CsRbMg2Sb2 [P4mm] | PBEsol | atomic volume: 34.4 Å³ per atom